Simulation summary

DFT (r2SCAN) gives Fr2ZnF6 in #225 an electric field gradient (EFG) V_zz at francium nuclei of 0.006 ×10²¹ V/m², a quadrupole asymmetry parameter for francium of 0.00, an electric field gradient (EFG) V_zz at zinc nuclei of 0.00 ×10²¹ V/m², an electric field gradient (EFG) V_zz at fluorine nuclei of 20.9 ×10²¹ V/m² and a quadrupole asymmetry parameter for fluorine of 0.00.
DFT (r2SCAN) gives AcScGa2O6 in #148 an electric field gradient (EFG) V_zz at scandium nuclei of 2.69 ×10²¹ V/m², a quadrupole asymmetry parameter for scandium of 0.00, a Sc quadrupolar coupling constant C_Q (absolute value) of 14.3 MHz, a highest Sc NQR frequency of 3.07 MHz, an electric field gradient (EFG) V_zz at gallium nuclei of 4.81 ×10²¹ V/m² and a quadrupole asymmetry parameter for gallium of 0.00.
r²SCAN+rVV10 predicts that Ba6Te3SeBr2 in #12 has an electric field gradient (EFG) V_zz at selenium nuclei of -2.61 ×10²¹ V/m², a quadrupole asymmetry parameter for selenium of 0.10, an electric field gradient (EFG) V_zz at bromine nuclei of -2.61 ×10²¹ V/m², a quadrupole asymmetry parameter for bromine of 0.02, a Br quadrupolar coupling constant C_Q (absolute value) of 19.5 MHz and a highest Br NQR frequency of 9.74 MHz.
DFT (r2SCAN) predicts that Ge2N3H in #36 has an electric field gradient (EFG) V_zz at germanium nuclei of -3.61 ×10²¹ V/m², a quadrupole asymmetry parameter for germanium of 0.52, a Ge quadrupolar coupling constant C_Q (absolute value) of 17.1 MHz, a highest Ge NQR frequency of 2.79 MHz, an electric field gradient (EFG) V_zz at hydrogen nuclei of 3.50 ×10²¹ V/m² and a quadrupole asymmetry parameter for hydrogen of 0.16.